At the DFT-HSE06 level, Sn substituting for Sb (SnSb) (site 2 of 2) in Ga₆P₃AsSb₂ in P3m1 (1 out of 6) (remark: doubtful: it includes the strain energy of another functional's geometry) shows a substitution energy of 0.8 eV.

According to AM05, VS in Pnma has a density of states within about 0.4 eV of the Fermi energy of 0.892 states/eV per atom.

At the DFT-r2SCAN level, Zn substituting for Ni in Mg2Ni3As in R-3m (1 in 12) shows a unit-cell parameter a of 5.005 Å, a cell length c of 11.35 Å, an average distance from the impurity site to the 12 nearest atoms of 2.686 Å and a relative variation of the volume per atom of 1.859 %.

At the DFT-r2SCAN level, the (001) surface of Ti2NbSn in Cmcm (4.7 Å film) (remark: doubtful: the cells may differ in a second way, such as a distortion that only some of them made, so their differences needn't come from the stated change) shows a specific surface energy of 1.7 J m-2.